crystal  symmetry  case  functional  remark  surface energy γ [J m⁻²]  lab value
hexagonal Mo₃InTe₃ (0001) surface  P6₃/m, hexagonal  9.1 Å film  LDA  doubtful: it includes the strain energy of another functional's geometry  1.0  -
tetragonal AgAl (001) surface  I4₁/amd, tetragonal  12.5 Å film  PET-OMat-S (machine-learned potential)  -  0.9  -
orthorhombic disodium triselenide (110) surface  Cmc2₁, orthorhombic  5.8 Å film  PBEsol  -  0.2  -
rhombohedral B₂AsSb (11-20) surface  R3m, rhombohedral  8.9 Å film  PET-OMat-S (machine-learned potential)  -  1.2  -
orthorhombic Hf₄ZrN₅ (010) surface  Immm, orthorhombic  9.1 Å film  PBEsol  doubtful: it includes the strain energy of another functional's geometry  1.9  -
CsCl-type CsI  Pm-3m  (110) surface, 6.4 Å film  PBEsol  -  0.1  -
trigonal AlBN₂ (11-20) surface  P3m1, trigonal  7.1 Å film  PET-MAD-S 1.6+D3(BJ) (machine-learned potential)  -  1.4  -
LiZnPS4  I-4  (100) surface, 14.3 Å film  PET-OMat-S (machine-learned potential)  -  0.2  -
rhombohedral Zr₃CN (0001) surface  R-3, rhombohedral  21.1 Å film  PET-OMat-S (machine-learned potential)  -  2.6  -
monoclinic GaAlO3  C2/m  (001) surface, 5.6 Å film  MACE-MPA-0 (machine-learned potential)  -  0.7  -
TiMoN2  P-3m1  (10-10) surface, 9.8 Å film  PBEsol  -  2.2  -
full-Heusler TiFe₂Sn (110) surface  -  10.5 Å film  PBEsol  doubtful  2.3  -
cubic TiMoRe₂ (110) surface  Fm-3m, cubic  6.6 Å film  PBE  -  3.1  -
MgCdZn3Se5  R3m  (11-20) surface, 6.1 Å film  PBE+D3  -  0.6  -
orthorhombic NiCu₅ (010) surface  Cmmm, orthorhombic  5.3 Å film  optB88-vdW  doubtful: it includes the strain energy of another functional's geometry  1.9  -
tetragonal PdAg₃ (100) surface  I4/mmm, tetragonal  4.1 Å film  PBE  -  1.0  -
tetragonal GeSiO₄ (110) surface  I4₁md, tetragonal  4.3 Å film  RPBE  -  0.6  -
orthorhombic ZrNbP (001) surface  Pnma, orthorhombic  8.2 Å film  SevenNet-0 (machine-learned potential)  -  2.0  -
monoclinic Cr₂TiS₄ (001) surface  C2/m, monoclinic  5.3 Å film  r²SCAN+rVV10  doubtful: it includes the strain energy of another functional's geometry  0.8  -
tetragonal Ni₂MnGa (100) surface  I4/mmm, tetragonal  7.5 Å film  SevenNet-l3i5 (machine-learned potential)  -  1.6  -
orthorhombic NbWO₄ (010) surface  Cmmm, orthorhombic  14.2 Å film  PET-OMAD-S (machine-learned potential)  -  1.1  -
zinc-blende aluminium nitride (110) surface  -  14.0 Å film  PBE  -  2.2  -
zinc-blende indium monophosphide (110) surface  -  12.5 Å film  PBEsol  -  0.7  surface energy = 0.86 J/m² ((110) face, fracture surface energy)
FeB-type TiSi  Pnma  (010) surface, 3.6 Å film  PET-OMat-S (machine-learned potential)  -  1.9  -